Calculations on the surface reaction SiH2I_ads → SiH2_ads + I_ads on single-crystal Mo(321) with r2SCAN+rVV10//rev-vdW-DF2 (remark: not checked against measurements) yield a reaction energy for separately adsorbed reactants and products of -2.22 eV.
Calculations on Vac_O–Al_Si in alpha-quartz SiO2 (charge 0, spin 1/2, about C1 symmetry, nucleus: Al with 3 O at 1.67 to 1.69 Å, part of the defect, 3.09 Å from the atom with the most spin) with r2SCAN on HSE06 geometries (remark: this charge is never the stable one; the isotropic part lacks core polarization) yield a ²⁷Al isotropic hyperfine coupling constant of 62.4 MHz and a ²⁷Al dipolar hyperfine coupling b (A_∥ = a_iso + 2b) of 7.44 MHz.
Calculations on B19 MoRh ((111) single crystal, in-plane transport perpendicular to [1-10], fully diffuse surface scattering (p = 0)) with PBEsol + a Boltzmann size-effect model (remark: not checked against measurements; its bulk resistivity comes from a calculation that missed its lab check; the lattice has imaginary phonons at 295 K in one or more functionals) yield an electrical resistivity at T = 295 K for a square cross-section interconnect line with 5 nm width of 24.5 μΩ-cm, an electrical resistivity at T = 295 K for a square cross-section interconnect line with 10 nm width of 17.6 μΩ-cm and an electrical resistivity at T = 295 K for a square cross-section interconnect line with 20 nm width of 14.1 μΩ-cm.
With RPBE//rev-vdW-DF2, we obtain for decomposition of adsorbed AlH(CH2CHCH2) to adsorbed AlH and adsorbed CH2CHCH2 on Al/Co-terminated CoAl(110) (remark: the barrier may be too low, as DFT didn't follow the whole path) an activation barrier relative to the adsorbed reactant of 0.98 eV.
Calculations on Sc-substituted AlN in the layered hexagonal phase, kept flat, with Sc at 25% cation-site occupancy (Al36Sc12N48 SQS supercell, one configuration, coherent with wurtzite (0001) at -3% biaxial strain) with HSE06 on r2SCAN+rVV10 geometries (remark: not checked against measurements) yield an energy above the wurtzite film of 523.6 meV per formula unit.
With optB88-vdW//rev-vdW-DF2, we obtain for CH3C(CH2)CH2_ads → TMM_ads + H_ads on the (10-11) face of Ru (tmm: trimethylenemethane) (remark: the same calculation in rev-vdW-DF2 missed its lab check) an activation barrier relative to the adsorbed reactant of 0.41 eV.
Calculations on the formation of [Sb(C2H4NO2)(OH)2(H2O)] from [Sb(OH)3] and C2H5NO2 in aqueous solution (ligand, in any protonation state: glycinate) with r2SCAN-D4/SMD//B3LYP-D4 with 12 explicit outer waters (remark: not checked against measurements, and ωB97M-V/SMD's mean absolute error on binding constants is 1.8 log units; a species may have a lower form) yield a base-10 logarithm of the equilibrium constant at 25 °C of -5.4.
Calculations on the aqueous conversion of [MoO2(C2H2O3)(OH)(H2O)]⁻ (distorted octahedral, singlet, ligand bound by 1 alcohol O and 1 carboxyl O) to [MoO2(C2H2O3)(OH)]⁻ (square pyramidal, singlet, ligand bound by 1 alcohol O and 1 carboxyl O) (balanced by liquid water; ligand, in any protonation state: glycolate) with ωB97M-V/SMD//B3LYP-D4 with no outer waters (remark: not checked against measurements) yield a ΔG⦵ at 25 °C of -7.1 kJ/mol.
With a collision-limit estimate on ωB97M-V//PBE0-D3(BJ), we obtain for the gas-phase reaction HfCl4(py) → HfCl4 + pyridine (py: pyridine) (remark: not checked against measurements) an upper-bound log10 k(p→∞) at 200 °C, with k in s⁻¹ of 7.1, an upper-bound log10 k(p→∞) at 300 °C, with k in s⁻¹ of 9.0 and an upper-bound log10 k(p→∞) at 400 °C, with k in s⁻¹ of 10.3.
Calculations on a free pair of neutral arsenic and cadmium atoms (state: lowest found, energy reference: free atoms) with scalar-relativistic ωB97M-V (remark: not checked against measurements) yield an interatomic potential energy U(r) at r = 2.2 Å of 0.701 eV, an interatomic potential energy U(r) at r = 2.4 Å of 0.077 eV and an interatomic potential energy U(r) at r = 2.6 Å of -0.171 eV.
Calculations on an In atom (bonded to 5 O; 2.73 Å from the defect) at interstitial H (charge -1; as H on metal; nearest metals Zn at 1.7 Å, In at 1.8 Å, In at 2.7 Å, Zn at 3.3 Å and In at 3.4 Å) in amorphous In-Ga-Zn oxide (In:Ga:Zn = 1:3:6) with HSE06 on r2SCAN geometries (remark: such values missed their lab check, which had only other elements; a learned potential made the glass; usually not the lowest form at this charge) yield a ¹¹⁵In nuclear quadrupole coupling constant (C_Q) of 200 MHz.
Calculations on gaseous MoCl5 (N2 bath gas at 100 Pa, reactant at 10 Pa) with ωB97M-V//PBE0-D3(BJ) (remark: not checked against measurements; a ground state's spin is unsure) yield a log10 of the equilibrium share of formula units existing as monomer at 100 °C of 0.0, a log10 of the equilibrium share of formula units existing as monomer at 200 °C of 0.0, a log10 of the equilibrium share of formula units existing as monomer at 300 °C of 0.0 and a log10 of the equilibrium share of formula units existing as monomer at 400 °C of 0.0.
With CCSD(T)//ωB97X-D3(BJ), we obtain for gaseous ReO2H (name: hydridodioxorhenium) (remark: not checked against measurements; a ground state's spin is unsure) an IE_ad of 9.29 eV, an EA (vertical) of 2.40 eV and an electron affinity (adiabatic) of 2.52 eV.
With HSE06 on r2SCAN geometries, we obtain for a Ga atom (neighbours O at 1.80, 1.87 and 1.92 Å; H at 1.58 Å; nearest metal Zn at 2.93 Å; 1.58 Å from the defect) at an O vacancy holding one H (charge 0; as H on metal; the missing O was bonded to 3 In and 1 Ga; nearest metals Ga at 2.2 Å, In at 2.4 Å, In at 2.5 Å, In at 2.6 Å and Zn at 3.1 Å) in amorphous mixed oxide of indium, gallium and zinc in the atomic proportions 1:2:1 (remark: a learned potential made the glass; it may ionize in a larger cell; this form is never the stable one in HSE06) a s-orbital spin population in the atom's PAW sphere of 0.004 electrons, a p spin population ρ_p inside the atom's PAW sphere of 0.008 electrons and a d component of the site-projected spin magnetisation (PAW sphere) of 0.001 electrons.
With r²SCAN, we obtain for an O atom (bonded to 1 Ga and 2 Zn at 1.86 to 2.00 Å) in underdense amorphous InGaZnO4 of density 5.53 g/cm³ (defect-free, melt-quenched sample 5) (remark: such values missed their lab check; a learned potential made the glass) a ¹⁷O QCC (C_Q) of 3.29 MHz and a quadrupolar asymmetry of 0.27.
With r2SCAN + transition-state theory with r2SCAN vibrations, we obtain for V_Ni-V_Al divacancy in Ni5Al3 [Cmmm] (with lattice parameters ordered a < b) (remark: this method missed its lab check on diffusion in compounds; a lower path may exist) a log10 D_d ∥ a (defect diffusivity in cm²/s, T = 300 °C) of -15.2.
Calculations on a Zn atom (bonded to 4 O; 2.74 Å from the defect) at an O vacancy (charge +2; the missing O was bonded to 1 In and 3 Zn; nearest metals Zn at 2.2 Å, Zn at 2.6 Å, In at 2.7 Å, Zn at 2.7 Å and Zn at 3.3 Å) in amorphous mixed oxide of indium, gallium and zinc in the atomic proportions 3:1:1 with r²SCAN (remark: such values missed their lab check; a learned potential made the glass) yield a zinc-67 quadrupolar coupling C_Q of 25.5 MHz and a quadrupolar asymmetry of 0.07.
Calculations on the aqueous cleavage of the Si-O bond of Si(OH)-O at a corner of the prism Si6O9, on the edge between its two triangles, whose other corners bear H (a cluster model of SiO2) by H3PO4 (explicit solvation by 3 further H2O, 1 mol dm⁻³ etchant, by an associative mechanism) with B3LYP-D4/C-PCM (remark: this method missed its lab check) yield a free-energy increase ΔG at 25 °C between the two states identified by ωB97M-V as setting the barrier of 78.0 kJ/mol.
With PBEsol + Boltzmann transport, we obtain for L12 Al3Lu(111) under a thin melt-quenched SiO2 layer (layer coverage 40 nm⁻², mean over 2 configurations, surface supercell area 120 Å²) (remark: the same calculation in r2SCAN missed its lab check on pure metals; a learned potential made the layer) a complement of the specularity parameter, 1 - p (0 for specular scattering) of 0.805 and a surface-scattering contribution to the resistivity–thickness product per surface, thick-film limit of 17.05 μΩ cm nm.
With transition-state theory on optB88-vdW//r2SCAN+rVV10, we obtain for the reaction RuO4 → RuO3* + O* on amorphous RuO2 film on Ru(0001) bearing 3.8 OH/nm² (model of the native oxide on Ru) (in-plane cell area 1.57 nm², pressure of the gas 10 Pa) (remark: r2SCAN+rVV10 missed its lab check on sticking probabilities; a structure isn't fully relaxed; includes a rearrangement of the surface; its electronic state is in doubt; one patch of a glass that a learned potential made; with estimated vibrations) a decadic logarithm of the rate coefficient in s⁻¹ for reaction out of the adsorbed state at 250 °C of 7.7.
With B3LYP-D4/C-PCM with 12 explicit outer waters, we obtain for aqueous-phase [Bi(C6H4O2)(H2O)3]+ (roughly square pyramidal, singlet, ligand bound by 2 phenolic O; ligand, in any protonation state: catecholate) a mean bond length from Bi to the ligand's phenolic O of 2.226 Å, a d_avg(Bi–OH₂) of 2.444 angstrom, a number of solute–outer water hydrogen bonds with the solute as donor of 6 and a number of solute–outer water hydrogen bonds with the solute as acceptor of 5.
With r2SCAN-D4//ωB97X-D3(BJ), we obtain for gaseous MoMe2⁻ (sextet, anion of: dimethylmolybdenum) (remark: a ground state's spin is unsure) an electronic energy difference E(quartet) − E(sextet) of 0.02 eV.
With optB88-vdW//rev-vdW-DF2, we obtain for the reaction 1/2 [RhCl(CO)2]2(g) + 1/6 B2H6(g) → Rh(s) + 1/3 BCl3(g) + 2 CO(g) + 1/2 H2(g) (remark: this method missed its lab check, putting depositions too far uphill) a reaction energy from total electronic energies of 1.14 eV, a Δ_rG at 200 °C, p_i = 1 bar for every gas of -0.43 eV, a Δ_rG at 300 °C, p_i = 1 bar for every gas of -0.72 eV and a Δ_rG at 400 °C, p_i = 1 bar for every gas of -1.01 eV.
With B2GP-PLYP-D3(BJ)//ωB97X-D3(BJ), we obtain for the gas-phase dissociative electron attachment e⁻ + RuCpCl(CO)2 → RuCp(CO)2⁻ + Cl (remark: not checked against measurements) a 0 K thermochemical limit for the reaction of 1.18 eV.
With r2SCAN on r2SCAN+rVV10 geometries, we obtain for the reaction Si-C + H2 → Si-H + H-C of one molecule with one Si-C bond in amorphous Si42C10O64 cell representing H-free SiOC with 9 at.% C (r(Si–C) = 2.05 Å, one bond selected for low E_TS, attacked Si CN = 2 (O) + 2 (C), leaving C CN = 4 (Si), θ(Si–C–Si) = 100°/101°/113° to this bond) (remark: the same calculation in r2SCAN+rVV10 missed its lab check on reaction energies; the glass is a bond-switching model) a reaction energy relative to the gas-phase molecule and the pristine glass (negative = exothermic) of -0.12 eV.
With DD-r2SCAN, we obtain for Sr on Hf's site in monoclinic HfO2 [P21/c] (net spin 2 μB at charge +2 and 1 μB at charge +1, in a metastable form at charge +2) (remark: such values missed their lab check) an effective mode energy in charge state +2, one-dimensional +2/+1 configuration coordinate of 25 meV, an E(q = +1, R_eq of q = +2) − E(q = +1, R_eq of q = +1) of 1.43 eV, a Huang–Rhys S of the final charge state +1 after a vertical transition at the geometry of charge state +2 of 44, an effective mode energy in charge state +1, one-dimensional +2/+1 configuration coordinate of 28 meV and a PL FWHM (0 K, electron capture, initial charge +2) of 0.55 eV.
Calculations on chlorine displaced off-center from the palladium lattice site in Pd2Al3 [P-3m1] with PBEsol + defect scattering theory (remark: not checked against measurements) yield an average residual resistivity per at.% over crystal directions, dilute limit of 26.4 μΩ cm per at.%.
With r2SCAN with spin–orbit coupling + Boltzmann transport with a constant relaxation time, we obtain for La7Os4C9 [C2/m] (r2SCAN structure, axes b < c < a) (remark: the same calculation in r2SCAN missed its lab check on Hall coefficients for a constant mean free path) an ordinary ⟨R_H⟩ (295 K, B → 0, orientation average) of 8.82 ×10⁻¹⁰ m³/C.
With r2SCAN+rVV10, we obtain for the removal of one surface atom as H2O(g) on rutile SnO2(110) pre-fluorinated to 4.7 terminal and 4.7 bridging F per nm², with 1.6 HF per nm² subsequently adsorbed (lateral cell area of 1.29 nm²) (remark: not checked against measurements; an upper bound; sensitive to the slab's thickness) an energy of removal at the most favourable site found, using surface ligands where any are needed of 4.20 eV.
Calculations on wurtzite GaN doped with 6.25% B on the cation sites (fully relaxed, single Ga45B3N48 SQS) with LDA (remark: not checked against measurements) yield a unit-cell edge length a of 3.113 angstrom and a c lattice parameter of 5.080 angstrom.
Calculations on ZrPtGa [P-62c] (r2SCAN-optimized geometry) with r2SCAN with spin–orbit coupling yield a G/A (ballistic) across (0001) of 0.223 ×10¹⁵ S/m², a G/A (ballistic) across (10-10) of 0.0863 ×10¹⁵ S/m², a G/A (ballistic) across (11-20) of 0.0875 ×10¹⁵ S/m² and a G/A (ballistic) across (10-11) of 0.159 ×10¹⁵ S/m².
With PBE0-D3(BJ)/SMD//B3LYP-D4, we obtain for the aqueous-phase process SiF3(NHSiH3) + H2SO4 → SiH3(NH2) + SiF3(OS(O)2(OH)) (undissociated solutes at 1 mol L⁻¹ in pure water, no explicit solvent molecules) (remark: checked against only a few measurements) a reaction free energy at 25 °C of 21.3 kJ/mol.